Formula	Space group	Functional	Computed Eg^dir [eV]
C₇H₈O	P2₁, #4	DD-PBE0	6.949